Calculated properties

r2SCAN meta-GGA predicts that the Ba₆Y₂Ti₄O₁₇ (101̄1) surface [No. 194] (terminated by Ba over BaO and, on the other side, terminated by BaO over 2 O) has a mean surface energy of 1.45 J/m² and a mean tensile surface stress averaged over directions of 0.5 N/m.